Mg2GeSiN4 (Pc) was studied in LDA, where its distance from nitrogen to the closest atom in its first coordination shell equals 1.737 angstrom and its maximum first-shell N–neighbour separation r_max equals 2.093 angstrom.